1. reaction Ti(cyclo[CCHCHCHCH])(CH3)2(Cp)* → Ti(CH3)2(Cp)* + cyclo[CCHCHCHCH]* on Si/Ti-terminated Ti5Si3(0001): rev-vdW-DF2 (remark: the program warned about an electronic state) stretched Ti-C bond length in the TS geometry (bond breaking) 3.16 Å, imaginary frequency of the transition state (magnitude, rigid slab) 50 cm^-1, net Bader charge of the adsorbate at the transition state -0.98 e, ΔZPE‡ (forward) -0.02 eV
2. α-cristobalite SiO2(101) surface with 4.9 single silanol groups per nm², C atom (in C12H14O3Y; bonded to 3 C and Y; C-C 1.41 to 1.50 Å, C-Y 2.69 Å) of the adsorbed product of the step O-Y(MeCp)2* + O3 → O-Y(MeCp)(MeCpO3)* (earlier: Y(MeCp)3 binds at O-H and loses MeCp as MeCpH), adsorbed at an areal density of 0.61/nm²: r2SCAN+rVV10 (remark: the product may have lower forms) vertical offset Δz from the highest non-H atom of the pre-adsorption surface 2.6 Å
3. bare CoSi2(111), ending in a Si-Co-Si trilayer, ordered monolayer of the thiol C8H18S (R-SH → RS* + ½ H2, R = octyl), 5.47 molecules per nm², 2 per cell: rev-vdW-DF2 (remark: this kind of calculation missed its lab check; such tilts were far too large) average angle between the molecular tails and the surface normal 3 °
4. molybdenum silicide (MoSi2) (space group I4/mmm, tetragonal), cleavage through a sheet of interstitial B in the (001) plane, C11b structure, B sheet of 2.44 nm⁻² or 1 per 4 primitive surface cells, uncharged cell, fracture plane between atomic layers spaced 1.33 Å, Si outermost on each face: r2SCAN decohesion stress at 0.25 Å opening without atomic relaxation 25.2 GPa, decohesion stress at 0.45 Å opening without atomic relaxation 31.7 GPa, decohesion stress at 0.53 Å opening without atomic relaxation 32.2 GPa, decohesion stress at 0.65 Å opening without atomic relaxation 31.5 GPa, decohesion stress at 0.9 Å opening without atomic relaxation 26.7 GPa, decohesion stress at 1.4 Å opening without atomic relaxation 13.7 GPa
5. amorphous In-Ga-O with In:Ga = 1:2, Ga atom (bonded to 4 O at 1.80 to 1.87 Å), non-defective cell, melt-quench realization 7: HSE06 on r2SCAN geometries (remark: such values missed their lab check; a learned potential made the glass; the sign means little, as η is near 1) ⁷¹Ga quadrupolar coupling constant C_Q 12.1 MHz
6. α-As2Se3, chromium interstitial defect, under the most favourable growth conditions for the dopant, Δμ_Cr = -1.8 eV relative to the elemental phase: r2SCAN+rVV10 with HSE06 band edges (remark: a lower state may be missing; not converged with the cell's size; not checked against measurements) formation energy E_f of the defect with charge 0 for a Fermi level at the top of the valence band 2.52 eV
7. Pt interstitial in a-Ni50Zr50, starting positions at the largest voids, after relaxation, mean over sites: r2SCAN (remark: a learned potential made the glass) Bader charge of Pt at its equilibrium site -1.73 e, Pt Bader volume at the local minimum 24.0 Å3, local magnetic moment of Pt in the relaxed position 0 μB, nearest-neighbour distance from Pt at its equilibrium position 2.59 Å
8. glassy GaF3, reaction Ga(C2H5)* + F* + Zn(C2H5)2(g) → Ga(C2H5)2* + ZnF(C2H5)(g) at a top Ga atom (originally bonded to 5 F), 1.39 nm² slab cell: rev-vdW-DF2//r2SCAN+rVV10 (remark: not checked against measurements; a state may be metastable; one site of one small amorphous model) ΔE_uptake of the ligand 0.40 eV
9. gallium nitride (GaN), complex of magnesium at the gallium position and magnesium at the gallium position, charge -1, spin 1/2, about Cs symmetry, nucleus: Mg with 4 N at 2.00 to 2.14 Å, part of the defect, 2.14 Å from the atom with the most spin: HSE06 (remark: the isotropic part lacks core polarization) ²⁵Mg A-tensor eigenvalue closest to zero 1.71 MHz, principal value of A(²⁵Mg) with the second-largest magnitude 6.52 MHz, largest-magnitude ²⁵Mg A-tensor eigenvalue 6.54 MHz
10. product complex for the gas-phase abstraction reaction WBr5 + SiCl3 → WBr4 + SiBrCl3, S = 1: ωB97M-V//ωB97X-D3(BJ) (remark: not checked against measurements; strong spin-orbit coupling is left out) H − H(separated reactants) at 298 K -234.6 kJ mol⁻¹
11. the reaction Ru(CH2CHCHCH2)(PhEt)* → Ru(CH2CHCCH2)(PhEt)* + H* on Ru(10-15) precovered with 11.8 H per nm², 1.69 nm² cell, PhEt: ethylbenzene: r2SCAN+rVV10//rev-vdW-DF2 (remark: the same calculation in rev-vdW-DF2 missed its lab check on clean surfaces' barriers) saddle-point energy with respect to the gaseous reactant -2.69 eV
12. cyclo[CCCH2CHCCCHCH]* → CCH2CHCCCHCHC* on Ir(100): r2SCAN+rVV10//rev-vdW-DF2 (remark: not checked against measurements) reaction energy at infinite separation of the adsorbed species -0.90 eV
13. initially bare amorphous HfO2, then modified (O replaced by 2 Cl: 0.8 per nm²), recoil ejection of Cl from the surface, kick along the outward normal to the Cl atom, which has 2 Cl-Hf bonds to the surface and lies 0.44 Å below the highest atom, 1.19 nm² cell at 0 K: r2SCAN (remark: not checked against measurements; a learned potential made the glass) unrelaxed binding energy of Cl (cost of removal as a neutral atom, all atoms fixed) 5.77 eV
14. monoclinic β polymorph of Ga2O3 (C2/m) with O-site I doping (site fraction 5.56%, dopant density 3.2×10²¹/cm³), periodic neutral doping, site next to 3 Ga atoms (1 tetrahedral), host r2SCAN lattice, without spin-orbit coupling: TASK on r2SCAN geometries (remark: not checked against measurements) Fermi energy referenced to the CBM (RBA, dopant-free host, same electron density) 1.813 eV, N(EF) of the undoped host with rigid bands filled to the same electron concentration 3.6e+21 per eV per cm³
15. a-InGaZnO4 (6.9 OH/nm²), band of the umbrella of CH3 bonded to Si (3 modes per cell) at the reacting site after the step O-H* + SiMe3(NMe2) → O-SiMe3* + HNMe2, 1.2 nm² per periodic cell: r2SCAN+rVV10 (remark: not checked against measurements; one small patch, and a learned potential made the glass; the product may have lower forms) infrared intensity I⊥ (per cell, field perpendicular to the surface plane) 30 km/mol
16. VN (space group P-6m2), Pd migration by the vacancy mechanism, on N's site, paired with a vacancy of N, rich limits set by the pure elements or spontaneous vacancies, ignoring other compounds: r2SCAN (remark: this method missed its lab check; an upper bound; diffusion in real samples may be far faster) Ea for diffusion, equilibrium cv, V-rich 3.70 eV, Ea for diffusion, equilibrium cv, N-rich 6.41 eV
17. gaseous EtCOOH, name: propionic acid: G0W0@ωB97X-D3(BJ)//ωB97X-D3(BJ) IE of occupied level 1, numbered from the top with degenerate levels merged 10.9 eV, IE of occupied level 2, numbered from the top with degenerate levels merged 12.2 eV, IE of occupied level 3, numbered from the top with degenerate levels merged 13.1 eV, IE of occupied level 4, numbered from the top with degenerate levels merged 13.6 eV, IE of occupied level 5, numbered from the top with degenerate levels merged 14.9 eV, IE of occupied level 6, numbered from the top with degenerate levels merged 15.0 eV
18. antipolar Pbca-Hf0.5Zr0.5O2 with 6.25% of the host cations replaced by potassium and 4.69% of the oxygen sites left vacant to compensate, zero pressure, one Hf15Zr15K2O61 SQS: r2SCAN+rVV10 mean atomic charge of K from Bader analysis 0.81 e, mean atomic charge of Hf from Bader analysis 2.72 e, mean atomic charge of Zr from Bader analysis 2.67 e, mean atomic charge of O from Bader analysis -1.35 e
19. amorphous In-Ga-Zn oxide (In:Ga:Zn = 1:4:1), Zn atom (bonded to 4 O; 3.31 Å from the defect) at interstitial H (charge -1; as H on metal; nearest metals Ga at 1.6 Å, Zn at 2.7 Å, Ga at 3.1 Å, Ga at 3.2 Å and Zn at 3.3 Å): HSE06 on r2SCAN geometries (remark: such values missed their lab check; a learned potential made the glass; usually not the lowest form at this charge) ⁶⁷Zn quadrupolar coupling constant C_Q 13.2 MHz
20. amorphous In-Ga oxide (In:Ga = 2:1), O atom (bonded to 3 In and 1 Ga; 2.53 Å from the defect) at an O vacancy holding one H (charge -1; as H on metal; the missing O was bonded to 2 In and 1 Ga; nearest metals Ga at 1.9 Å, In at 2.1 Å, In at 2.3 Å, In at 3.2 Å and Ga at 3.3 Å): HSE06 on r2SCAN geometries (remark: such values missed their lab check; a learned potential made the glass; metals trap two of the electrons, and in HSE06 such forms are almost never as stable as charge +1) NQCC C_Q for ¹⁷O 2.46 MHz
21. alpha-Al2O3 (space group R-3c), La on Al's site next to La on Al's site, charge +1, spin 1/2, about C1 symmetry, nucleus: Al with 6 O at 1.81 to 1.97 Å, 1.97 Å from the atom with the most spin: r2SCAN on HSE06 geometries spin density integrated over the atom's Voronoi cell 0.002 electrons
22. the gas-phase ion-pair formation e⁻ + TeMe(OtBu) → Te(OtBu)⁺ + CH3⁻ + e⁻: ωB97M-V//ωB97X-D3(BJ) (remark: not checked against measurements) minimum energy thermochemically required for the reaction at 0 K 10.13 eV
23. molybdenum-doped α-Ga2O3 (R-3c), 3.12% Ga-site substitution, 1.3×10²¹ cm⁻³, neutral dopants arranged periodically, fixed undoped r2SCAN cell, without spin-orbit interaction: HSE06 on r2SCAN geometries (remark: not checked against measurements) mean energy of the minority-spin Mo d level in the conduction band relative to the VBM 6.93 eV, bottom of the minority-spin Mo d level in the conduction band above the valence band edge 6.75 eV, upper band edge of the Mo d level (minority spin) in the CB above the VB edge 7.19 eV, occupancy f of the Mo-d level in the CB (minority spin) 0.0 %, fraction of the minority-spin Mo d conduction-band state localized on Mo 67 %
24. HfSiO4 (space group I41/amd, tetragonal), complex of phosphorus at the silicon position and yttrium at the hafnium position, charge +1, spin 1/2, about Cs symmetry, nucleus: Hf with 8 O at 2.05 to 2.27 Å, 2.25 Å from the atom with the most spin: r2SCAN on HSE06 geometries (remark: the isotropic part lacks core polarization) A_iso(¹⁷⁷Hf) -8.45 MHz, ¹⁷⁷Hf anisotropic hyperfine parameter b (A∥ = a + 2b) -0.37 MHz